[r²SCAN] La3Pd4Ge4 [#71]: T_c assuming an effective Coulomb repulsion μ* of 0.10 = 5.5 K, T_c assuming an effective Coulomb repulsion μ* of 0.16 = 3.3 K
[r²SCAN] Nb3Al3C [#227]: T_c assuming an effective Coulomb repulsion μ* of 0.10 = 3.7 K, T_c assuming an effective Coulomb repulsion μ* of 0.16 = 1.3 K
[r²SCAN] BaPdAs [#187]: T_c assuming an effective Coulomb repulsion μ* of 0.10 = 1.3 K, T_c assuming an effective Coulomb repulsion μ* of 0.16 = 0.37 K
[r²SCAN] Y3Ni6Al2 [#229]: T_c assuming an effective Coulomb repulsion μ* of 0.10 = 0.00 K, T_c assuming an effective Coulomb repulsion μ* of 0.16 = 0.00 K
[r²SCAN] Sr2CuGa7 [P-4m2]: T_c assuming an effective Coulomb repulsion μ* of 0.10 = 2.1 K, T_c assuming an effective Coulomb repulsion μ* of 0.16 = 0.86 K
[PBEsol with spin–orbit coupling] BiPtSe [#198]: T_c assuming an effective Coulomb repulsion μ* of 0.10 = 1.5 K, T_c assuming an effective Coulomb repulsion μ* of 0.16 = 0.51 K
[r²SCAN] NaAg2 [#227]: T_c assuming an effective Coulomb repulsion μ* of 0.10 = 0.00 K, T_c assuming an effective Coulomb repulsion μ* of 0.16 = 0.00 K
[r²SCAN] L12 PdCu3 [#221]: T_c assuming an effective Coulomb repulsion μ* of 0.10 = 0.00 K, T_c assuming an effective Coulomb repulsion μ* of 0.16 = 0.00 K
[r²SCAN] Sc3GeN [#63]: T_c assuming an effective Coulomb repulsion μ* of 0.10 = 0.13 K, T_c assuming an effective Coulomb repulsion μ* of 0.16 = 0.00 K
[r²SCAN] BaSrAl2Ge2 [#164]: T_c assuming an effective Coulomb repulsion μ* of 0.10 = 9.2 K, T_c assuming an effective Coulomb repulsion μ* of 0.16 = 7.0 K
[r²SCAN] NiAs-type titanium monoarsenide: T_c assuming an effective Coulomb repulsion μ* of 0.10 = 0.25 K, T_c assuming an effective Coulomb repulsion μ* of 0.16 = 0.00 K
[r²SCAN] Cu15Si4-type Li15Ge4: T_c assuming an effective Coulomb repulsion μ* of 0.10 = 1.8 K, T_c assuming an effective Coulomb repulsion μ* of 0.16 = 0.37 K